DFT results

HSE06 hybrid DFT run on GaCuLu (P63/mmc, No. 194) finished: ΔHf = -0.53 eV per atom
r²SCAN+rVV10 run on HfWSSe3 (P3m1) (remark: without LO-TO splitting) finished: maximum zone-center phonon frequency (no LO-TO splitting) = 358 1/cm
DFT (PBEsol) run on MgCd2S2Se (I-4m2) finished: ΔHf = -0.86 eV per atom
WC run on Y6Al2N (Fm-3m) finished: average DOS within approximately ±0.2 eV of the Fermi level = 0.730 states/eV per atom
r2SCAN meta-GGA run on SnAg2MgTe4 (I-4, No. 82) finished: wavenumber of the lowest-lying optical phonon at the Brillouin zone centre (negative if imaginary) = 28.36 1/cm
r²SCAN+SOC run on Zn4Si3GeN8 (P1, No. 1), external pressure of 3 GPa finished: theoretical energy band gap = 3.67 eV
DD-RSH-CAM run on SnAlCuTe4 (I-4, No. 82) finished: theoretical Eg (direct) = 1.352 eV
HSE12s run on Ga2W5Hf (P-4m2, No. 115) finished: volume per atom = 15.8 Å3/atom